## an extra Co atom in amorphous SrTiO3, charge +1, mean over cells' lowest sites
r2SCAN results
remark: a learned potential made the glass
QTAIM charge of Co: 0.79 e
total spin magnetic moment: 2 μ_B

## clean monoclinic ZrO2(-111) slab, Co atom (bonded to 7 C, and to Zr of the surface) of intact adsorbed CoCp(CO)2, adsorbate coverage of 0.75 per nm²
r²SCAN on r²SCAN+rVV10 geometries results
remark: less sure, as electrons probably drifted into a level that the hole pulls down
QTAIM charge of Co in the presence of the core hole, including the hole's charge: 0.41 e
increase in the adsorbate's Bader electron population with the core hole (an overestimate of the charge transfer): 0.26

## single Co interstitial in bond-switching amorphous SiO2 of ordinary density, in the +1 charge state, mean over the most stable site of each cell
r2SCAN results
remark: the glass is a bond-switching model
QTAIM charge of Co: 0.82 e
total spin magnetic moment: 2 μ_B

## clean Co(0001) surface, surface Co atom (bonded to 9 Co, and to C of the adsorbate; 0.1 Å above the adsorbate-free surface's top heavy atom; one of 3 alike) beside the adsorbed product of the step InMe3 → InMe2* + Me*, adsorbate coverage of 1.19 per nm²
r²SCAN on r²SCAN+rVV10 geometries results
remark: the product may have lower forms
atoms-in-molecules (AIM) charge on Co in the ground state: 0.11 e
QTAIM charge of Co in the presence of the core hole, including the hole's charge: -0.01 e
ground-state μ_spin(Co): 1.81 μ_B
spin moment on the cobalt atom in the core-hole final state: 0.49 μ_B

## an extra Co atom in amorphous Zn2SiO4, charge 0, mean over cells' lowest sites
r2SCAN results
remark: a learned potential made the glass; charge or spin leaves the guest in some cells
QTAIM charge of Co: 1.18 e
total spin magnetic moment: 3 μ_B

## NbSi2 (space group P6222), vacancy-assisted Co migration, on the Si sublattice, in a pair with one Si vacancy
r2SCAN results
Bader charge on Co at the saddle point: -0.26 e
transition-state cobalt magnetic moment: 1.56 μ_B
transition-state relaxation volume: 2.2 Å^3
d_min(Co-Si) at the TS: 2.33 Å
d_min(Co-Nb) at the TS: 2.64 Å